Relaxed structures from a DFT study of a Si vacancy near the interface of Al2O3 on 4H-SiC(0001)

They can include metastable forms and reference structures, such as a clean host or a free molecule. Learned potentials proposed many of the starting structures, and made any amorphous part.

A periodic cell (Al100C150H8O162Si149, charge -2), relaxed in HSE06:
569
Lattice="10.6706 11.0892 0 -11.5242 11.0892 0 0.2194 0.2714 24.2736" pbc="T T T"
C 5.575 9.644 0.038
C 7.716 11.884 0.121
C -0.801 3.095 0.237
C -3.816 3.751 0.234
C 4.285 4.478 0.231
C -4.625 6.665 0.243
C 0.45 8.21 0.167
C -5.515 9.64 0.206
C -3.367 11.896 0.18
C -1.218 14.204 0.247
C -4.227 14.838 0.245
C 3.82 15.542 0.198
C -5.064 17.749 0.167
C -0.014 19.326 0.232
C 0.027 0.085 0.305
C 3.45 7.449 0.342
C -7.687 7.531 0.307
C -2.424 8.913 0.284
C -8.517 10.498 0.297
C -0.449 11.235 0.295
C -6.362 12.627 0.344
C 4.71 12.613 0.324
C -2.907 19.997 0.299
C 2.214 2.362 0.374
C 1.282 5.25 0.4
C -1.653 5.983 0.44
C 2.574 10.464 0.379
C 1.752 13.439 0.42
C 0.845 16.351 0.392
C -2.08 17.088 0.442
Si -2.526 2.512 0.79
Si -6.378 6.198 0.78
Si 4.725 6.286 0.76
Si 1.779 7.05 0.826
Si -4.206 8.407 0.817
Si 6.766 8.4 0.75
Si 0.901 9.947 0.788
Si 5.987 11.314 0.756
Si -5.049 11.373 0.823
Si -2.93 13.618 0.816
Si 5.143 14.348 0.847
Si 0.443 1.853 0.857
Si -3.382 5.449 0.913
Si -7.184 9.223 0.919
Si -10.239 9.914 0.907
Si -2.118 10.687 0.913
Si 8.95 10.678 0.857
Si 3.017 12.085 0.941
Si 0.002 12.951 0.914
Si -5.931 14.384 0.865
Si -3.817 16.558 0.874
Si 1.252 18.126 0.887
Si 2.635 4.088 1.014
Si -1.164 7.711 0.979
Si -8.046 12.184 1.001
Si 2.18 15.147 1.03
Si -1.645 18.808 0.993
Si -0.397 4.754 1.064
Si -0.838 15.85 1.071
C -6.378 6.226 2.722
C -4.206 8.439 2.737
C 0.846 9.964 2.744
C 5.928 11.288 2.701
C 8.128 13.586 2.728
C 0.469 1.806 2.768
C -3.38 5.468 2.8
C 1.79 7.045 2.775
C -1.213 7.709 2.844
C 6.666 8.31 2.818
C -7.223 9.214 2.797
C -10.208 9.935 2.798
C 8.938 10.625 2.764
C -2.111 10.664 2.803
C -5.08 11.397 2.75
C -8.069 12.168 2.847
C 2.99 12.174 2.825
C 0.02 12.918 2.807
C -2.941 13.615 2.751
C 5.146 14.347 2.757
C -5.938 14.388 2.774
C -3.791 16.554 2.784
C 1.299 18.07 2.796
C 2.64 4.087 2.866
C -0.384 4.758 2.896
C 4.86 6.425 2.858
C 2.169 15.126 2.875
C -0.819 15.845 2.904
C -1.683 18.805 2.855
Si 6.401 13.064 3.349
Si -2.118 4.226 3.429
Si -5.095 4.984 3.39
Si 3.081 5.852 3.442
Si -2.937 7.202 3.406
Si -5.924 7.948 3.369
Si -8.929 8.7 3.423
Si 2.224 8.832 3.361
Si -0.81 9.445 3.421
Si 7.205 10.1 3.395
Si -3.805 10.164 3.4
Si 4.163 10.814 3.369
Si -6.771 10.922 3.426
Si -9.788 11.659 3.42
Si 1.286 11.665 3.394
Si -1.679 12.391 3.412
Si 9.4 12.373 3.382
Si -4.645 13.126 3.381
Si -7.624 13.905 3.447
Si 3.457 13.865 3.436
Si -2.531 15.319 3.437
Si -5.468 16.087 3.423
Si 2.602 16.854 3.427
Si -3.382 18.256 3.424
Si -1.262 20.533 3.422
Si 0.91 3.533 3.453
Si 0.086 6.514 3.46
C 5.498 7.609 3.514
Si 0.466 14.609 3.475
Si -0.389 17.576 3.473
C 5.245 7.869 5.035
C 0.905 3.507 5.332
C -2.101 4.236 5.317
C 3.035 5.745 5.325
C 0.053 6.473 5.34
C -2.944 7.206 5.304
C -5.928 7.945 5.283
C -8.917 8.687 5.317
C 2.186 8.691 5.276
C -0.806 9.432 5.314
C -3.8 10.155 5.299
C 7.293 10.156 5.284
C -6.781 10.907 5.314
C 4.309 10.884 5.271
C -9.775 11.646 5.311
C 1.315 11.643 5.3
C -1.666 12.386 5.313
C 9.43 12.384 5.287
C -4.647 13.11 5.29
C 6.435 13.101 5.264
C -7.628 13.869 5.329
C 3.465 13.861 5.324
C -2.52 15.329 5.328
C -5.489 16.058 5.306
C 5.585 16.079 5.293
C 2.612 16.831 5.322
C -0.372 17.56 5.348
C -3.356 18.281 5.307
C -1.238 20.526 5.311
C 0.477 14.599 5.351
Si 3.905 9.155 5.831
Si 0.467 1.782 5.928
Si 2.61 4.013 5.934
Si -0.386 4.742 5.934
Si -3.376 5.481 5.92
Si 4.752 6.204 5.889
Si 1.756 6.975 5.932
Si -1.236 7.708 5.928
Si -4.224 8.435 5.923
Si 6.889 8.432 5.881
Si -7.204 9.177 5.928
Si 0.906 9.919 5.916
Si -2.09 10.657 5.924
Si 8.999 10.663 5.912
Si -5.071 11.387 5.923
Si 6.007 11.382 5.896
Si -8.064 12.137 5.927
Si 3.028 12.125 5.905
Si 0.046 12.868 5.937
Si -2.949 13.605 5.936
Si 8.135 13.602 5.912
Si -5.912 14.343 5.929
Si 5.174 14.35 5.913
Si 2.189 15.096 5.942
Si -3.79 16.562 5.941
Si 4.32 17.314 5.929
Si -1.655 18.796 5.932
Si 0.473 21.008 5.931
Si -0.807 15.829 5.952
Si 1.335 18.052 5.952
C 0.476 1.775 7.814
C 2.615 4.005 7.819
C -0.382 4.735 7.82
C -3.363 5.487 7.806
C 4.758 6.231 7.784
C 1.761 6.954 7.819
C -1.233 7.706 7.808
C -4.224 8.435 7.815
C 6.861 8.427 7.774
C 3.914 9.147 7.754
C -7.206 9.175 7.825
C 0.915 9.902 7.805
C -2.088 10.657 7.811
C 9.001 10.659 7.798
C -5.076 11.384 7.809
C 6.013 11.38 7.787
C -8.061 12.133 7.81
C 3.04 12.126 7.795
C 0.056 12.864 7.823
C -2.951 13.607 7.825
C 8.139 13.605 7.806
C -5.909 14.355 7.813
C 5.185 14.355 7.805
C 2.192 15.09 7.831
C -0.804 15.824 7.834
C -3.784 16.571 7.816
C 4.324 17.312 7.822
C 1.334 18.037 7.837
C -1.659 18.794 7.808
C 0.48 20.993 7.816
Si -0.819 3 8.425
Si 1.328 5.227 8.448
Si -1.658 5.986 8.44
Si 3.47 7.448 8.429
Si 0.476 8.179 8.442
Si -2.517 8.931 8.442
Si 8.573 8.931 8.422
Si 5.596 9.656 8.434
Si -8.488 10.411 8.45
Si 2.624 10.4 8.415
Si -0.367 11.13 8.43
Si -3.378 11.875 8.443
Si 7.707 11.878 8.431
Si -6.347 12.627 8.424
Si 4.749 12.626 8.414
Si -9.335 13.366 8.438
Si 1.77 13.358 8.442
Si -1.237 14.089 8.438
Si -7.194 15.586 8.424
Si 3.904 15.582 8.441
Si -2.081 17.073 8.448
Si -5.063 17.797 8.441
Si -0.804 22.22 8.431
Si -4.636 6.709 8.459
Si -5.497 9.662 8.465
Si -4.209 14.862 8.464
Si 6.884 14.866 8.45
Si 0.905 16.31 8.467
Si 3.041 18.539 8.459
Si 0.049 19.266 8.451
C -0.828 2.983 10.303
C -1.638 6.001 10.312
C -4.628 6.706 10.346
C 3.462 7.446 10.329
C 0.489 8.164 10.336
C -2.517 8.937 10.322
C 8.569 8.937 10.3
C 5.585 9.651 10.346
C 2.623 10.416 10.328
C -0.36 11.115 10.312
C -3.395 11.868 10.339
C 7.691 11.872 10.329
C -6.345 12.639 10.291
C 4.754 12.639 10.287
C -9.325 13.369 10.344
C -1.247 14.073 10.316
C -7.191 15.581 10.319
C 3.908 15.574 10.338
C -2.066 17.087 10.315
C -5.059 17.795 10.322
C 0.059 19.247 10.342
C -0.795 22.201 10.316
C 1.329 5.205 10.354
C -5.503 9.656 10.374
C -8.488 10.42 10.353
C 1.779 13.363 10.353
C -4.198 14.884 10.38
C 6.897 14.89 10.367
C 0.903 16.288 10.376
C 3.033 18.533 10.355
Si 0.475 1.76 10.888
Si 2.629 4.003 10.928
Si -0.409 4.721 10.929
Si 4.766 6.222 10.925
Si 1.76 6.921 10.947
Si 3.881 9.165 10.947
Si 0.92 9.881 10.936
Si -2.085 10.653 10.91
Si 8.997 10.655 10.903
Si 3.071 12.146 10.947
Si -8.035 12.15 10.941
Si 0.055 12.848 10.896
Si -2.959 13.589 10.9
Si 8.128 13.595 10.891
Si 5.202 14.349 10.921
Si -5.902 14.354 10.919
Si 2.207 15.084 10.948
Si -0.84 15.81 10.948
Si 4.341 17.307 10.944
Si -1.668 18.81 10.947
Si -3.307 5.545 11.034
Si -1.23 7.721 10.955
Si -4.212 8.421 11.007
Si 6.875 8.421 10.983
Si -7.213 9.168 10.957
Si -5.111 11.39 10.972
Si 5.977 11.379 10.968
Si -3.741 16.636 11.029
Si 1.331 18.005 10.968
Si 0.483 20.962 10.952
H 0.507 1.719 12.361
H 4.734 6.198 12.416
H 0.078 12.802 12.371
H 4.308 17.279 12.435
O -0.525 4.639 12.509
O -1.98 10.729 12.546
O 9.076 10.731 12.535
O -0.975 15.733 12.528
O 2.788 4.012 12.605
O 1.861 6.879 12.607
O -1.323 7.894 12.61
O -4.155 8.287 12.606
O 6.912 8.298 12.58
O -7.319 9.269 12.605
O 3.744 9.261 12.606
O 0.916 9.694 12.583
O 5.757 11.424 12.598
O -5.322 11.472 12.606
O -7.891 12.235 12.612
O 3.212 12.233 12.621
O -3.064 13.509 12.561
O 8.009 13.556 12.552
O -5.919 14.265 12.588
O 5.197 14.262 12.596
O 2.369 15.092 12.628
O -3.551 16.823 12.649
O 1.428 17.953 12.63
O -1.771 18.978 12.593
O 0.474 20.742 12.595
O -3.092 5.714 12.661
Al -6.826 10.846 13.477
Al 4.266 10.849 13.502
Al -7.524 13.959 13.542
Al -3.421 18.511 13.547
Al -1.738 4.06 13.641
Al -2.956 7.417 13.566
Al 2.079 8.487 13.643
Al 3.612 13.981 13.559
Al -0.894 9.43 13.676
Al -4.611 13.4 13.718
Al -2.155 15.148 13.688
Al 1.603 19.565 13.671
Al -1.321 20.469 13.698
Al -1.935 12.11 13.774
Al 9.163 12.088 13.764
Al 6.495 13.44 13.755
Al 2.572 5.406 13.912
Al 2.172 16.505 13.925
O -0.758 2.581 14.117
O -1.173 13.681 14.163
O 10.526 11.076 14.386
O -0.603 11.094 14.452
O -3.353 3.767 14.588
O -2.339 8.88 14.627
O 2.771 10.138 14.635
O -8.366 10.151 14.579
O -3.551 12.086 14.6
O 7.546 12.111 14.593
O -6.409 12.972 14.6
O 4.692 12.985 14.634
O -3.786 14.834 14.554
O -2.794 19.948 14.605
O 3.935 4.353 14.709
O 2.887 7.059 14.71
O 3.554 15.492 14.707
O 2.502 18.176 14.707
O 0.548 8.796 14.751
O -9.46 12.794 14.825
O 0.069 19.756 14.77
O 1.276 4.546 14.911
Al 1.123 11 14.885
Al -9.961 11.083 14.863
O 1.609 12.722 14.88
O 0.864 15.641 14.939
Al 0.719 2.799 15.032
O -1.304 5.182 15.027
O -5.9 10.409 15.101
O 5.173 10.466 15.15
Al 0.316 13.877 15.071
O -1.763 16.282 15.069
O -3.914 17.89 15.22
O -3.413 6.808 15.264
Al -3.085 5.115 15.73
Al -3.639 16.204 15.713
Al -4.396 11.156 15.79
Al 6.696 11.197 15.793
Al 0.166 5.485 15.948
Al -0.276 16.593 15.934
Al -7.232 9.61 16.039
Al 3.883 9.578 16.095
Al -2.872 8.389 16.246
Al -6.79 12.462 16.23
Al -3.372 19.442 16.222
Al 4.296 12.455 16.287
Al -7.078 15.439 16.394
Al 4.032 15.472 16.414
Al 2.895 7.132 16.477
Al 2.509 18.261 16.462
O -0.093 2.333 16.599
O 0.993 6.894 16.598
Al 0.459 8.639 16.562
O -10.452 10.675 16.586
Al -0.005 19.683 16.601
O 4.581 7.958 16.708
O 0.688 10.613 16.653
O -0.476 13.493 16.665
O -5.307 15.4 16.686
O 0.644 17.931 16.681
O -6.503 8.026 16.837
O -8.743 8.868 16.8
O 7.444 10.007 16.828
O 5.796 15.4 16.847
O 2.374 8.85 16.921
O -3.676 10.006 16.912
O -5.147 12.431 16.86
O 5.962 12.48 16.889
O -7.595 11.103 16.986
O 3.478 13.871 17.009
O -7.475 13.834 17.144
O -1.773 19.518 17.12
O 3.257 5.474 17.231
O -1.289 8.507 17.163
O 3.591 11.028 17.174
O 2.864 16.653 17.237
O -2.136 5.079 17.304
O -2.772 16.139 17.316
O 0.406 4.632 17.541
Al -0.122 11.995 17.508
Al 0.311 0.933 17.588
Al -4.659 13.989 17.639
O -0.198 15.86 17.584
Al -1.005 3.527 17.715
O -3.733 7.473 17.741
Al -1.575 14.683 17.679
O -4.272 18.577 17.727
Al -9.126 10.416 17.825
Al 6.429 13.963 17.835
O -2.99 13.592 17.881
Al 1.996 10.393 18.024
O 8.16 13.738 18.071
Al -5.413 7.775 18.228
Al 5.482 7.769 18.252
Al 1.339 16.47 18.285
Al 1.923 4.989 18.365
Al -2.437 6.435 18.376
O -9.603 12.128 18.385
O 1.437 12.15 18.397
Al -2.947 17.558 18.387
O 9.776 11.167 18.549
O -1.362 11.271 18.502
Al 2.694 13.387 18.515
Al 7.21 10.22 18.617
Al -8.182 13.137 18.617
O 0.202 20.166 18.602
O 0.731 9.022 18.696
Al -3.863 10.291 18.719
O 5.563 9.547 18.797
O -5.441 9.454 18.949
Al -1.585 20.125 18.945
Al -1.082 8.991 18.986
O 1.774 14.822 19.064
O -0.37 2.556 19.173
O 2.412 3.467 19.231
O -8.302 9.954 19.282
O 7.107 11.82 19.32
Al 8.77 12.487 19.342
O 4.084 12.59 19.27
O -1.107 13.936 19.257
O -5.264 14.469 19.328
O 5.534 6.27 19.413
O -1.234 7.192 19.413
O 3.594 7.72 19.425
Al 4.482 10.842 19.398
Al -2.329 12.555 19.363
O -1.697 18.304 19.4
O -5.711 6.466 19.535
O -4.109 11.89 19.529
O -6.857 12.237 19.509
O 5.777 14.498 19.487
Al 1.843 7.901 19.577
O 8.261 9.255 19.592
O 2.869 10.145 19.647
O 1.545 6.142 19.651
O -2.714 9.372 19.671
Al -6.714 10.427 19.707
O 1.266 17.658 19.652
O -2.978 5.498 19.761
O -3.295 16.522 19.796
Al 1.403 19.559 19.847
Al -4.632 5.08 19.984
Al 0.371 14.292 20.032
Al -4.938 16.093 19.972
Al 1.027 2.811 20.173
Al -5.485 13.087 20.459
Al 4.407 6.861 20.709
O -7.68 8.169 20.656
Al 5.261 13.078 20.659
Al -1.721 6.244 20.935
Al -2.086 17.394 20.949
O 0.81 12.973 21.019
O -1.306 20.786 21.03
Al -6.647 6.913 21.086
O -0.622 9.606 21.129
O 5.047 11.246 21.066
O -1.846 12.121 21.093
O -9.973 12.446 21.102
O 0.113 15.581 21.144
O 9.211 12.288 21.186
O 0.675 4.122 21.259
O 1.694 8.254 21.343
Al 8.512 9.161 21.413
Al 2.614 9.759 21.395
Al 1.047 17.078 21.441
Al 1.48 5.801 21.479
Al -2.439 9.224 21.485
O -6.542 10.35 21.475
Al 10.724 11.368 21.506
O 0.981 20.251 21.522
O 3.418 5.558 21.554
O 5.561 7.872 21.644
Al -0.167 11.443 21.556
O -7.046 13.689 21.607
O 3.801 13.761 21.599
O 2.949 16.638 21.623
O -2.822 7.421 21.677
O -3.332 18.477 21.655
O -4.659 5.183 21.808
O -0.18 6.686 21.781
O -4.209 13.413 21.8
O 6.724 13.428 21.833
O -5.092 16.184 21.789
O -0.524 18.069 21.762
O -5.367 7.905 21.897
O 7.322 10.366 21.9
O 1.659 11.053 21.948
O -1.906 4.66 22.021
O -3.744 10.364 22.006
Al 2.285 12.718 21.992
Al -8.039 9.361 22.086
Al -8.463 12.579 22.15
O -2.292 15.836 22.095
Al 5.624 9.867 22.219
Al -3.062 12.021 22.422
Al 7.812 12.037 22.35
Al -3.489 3.942 22.542
Al 0.077 8.384 22.47
O 3.897 9.507 22.483
Al -5.275 9.631 22.511
Al -4.794 17.938 22.477
Al -0.455 19.746 22.538
Al -4.194 6.814 22.584
Al -3.856 15.052 22.56
Al -7.523 15.249 22.615
Al 3.392 15.22 22.661
Al -0.299 4.26 22.759
Al -0.686 15.377 22.765
O -8.316 11.002 23.072
O 2.674 2.859 23.201
O -7.597 8.066 23.173
O -1.731 9.072 23.181
O -11.196 11.273 23.167
O -0.606 11.695 23.204
O 2.077 13.961 23.24
O 0.794 16.416 23.244
O -2.243 20.157 23.168
O 1.244 5.266 23.257
H -6.153 12.901 23.523
H 4.873 12.877 23.505
H -1.389 6.296 23.625
H -1.8 17.424 23.63
Si 3.976 9.449 24.245
